Calculated properties

crystal & case & functional & remark & 298 K enthalpy referenced to the isolated reactants [kJ/mol] \\
\hline
the reactant complex of the gas-phase protolysis MoCl4 + N2H4 → Mo(NH2NH)Cl3 + HCl & triplet & PBE0-D3(BJ)//ωB97X-D3(BJ) & not checked against measurements & -116.5 \\
the product complex of the gas-phase ligand exchange RhF6 + Al(CH3)2Cl → RhClF5 + Al(CH3)2F & quartet & ωB97M-V//ωB97X-D3(BJ) & not checked against measurements & -465.9 \\